First-principles data

crystal; space group; case; functional; remark; result; measured
GeSSe; -; neutral antisite S on the Se sublattice (SSe) in a sheet, 36-site supercell; HSE06; -; "calculated largest eigenvalue gap in the neighborhood of the Fermi level 0.823 eV; calculated highest occupied to lowest unoccupied eigenvalue gap 0.823 eV"; -
stannite Cu2CdSnS4; I-42m; Se substituting for S, 1 in 16; r²SCANh; doubtful; calculated largest eigenvalue gap in the neighborhood of the Fermi level 0.888 eV; undoped Cu2CdSnS4 (stannite, I-42m): band gap = 1.29 eV (direct)
NaNCO; R3m; -; rSCAN; -; "calculated largest eigenvalue gap in the neighborhood of the Fermi level 4.851 eV; calculated highest occupied to lowest unoccupied eigenvalue gap 4.851 eV"; -
Li3Sb; P6_3/mmc, no. 194; Mg replacing Li (MgLi) (9-fold site), 16.7% Mg doping; MS2; -; "calculated largest eigenvalue gap in the neighborhood of the Fermi level 0.378 eV; calculated highest occupied to lowest unoccupied eigenvalue gap 0.000 eV"; undoped Li3Sb (α, Na3As type, P63/mmc): band gap = 1.0 eV (thermal gap, approximate)